crystal, space group, functional, result
monoclinic ordered BaAu3Ge0.5Si0.5, #12, r2SCAN, elastic constant (C44) 16.9 GPa; elastic constant (C55) 18.7 GPa; elastic constant (C66) 23.5 GPa; elastic constant (C15) 10.7 GPa; elastic constant (C25) -12.1 GPa; elastic constant (C35) -1.0 GPa
tetragonal Cu3ZnAl2, #123, r2SCAN, elastic constant (C11) 153 GPa; elastic constant (C12) 129 GPa; elastic constant (C13) 125 GPa; elastic constant (C33) 172 GPa; elastic constant (C44) 115 GPa; elastic constant (C66) 85.7 GPa